First-principles data

Within HSE12s, the (001) surface of Ti2NbAl9 in Immm (17.2 Å film) is found to have a calculated E_gap of 0.0 eV.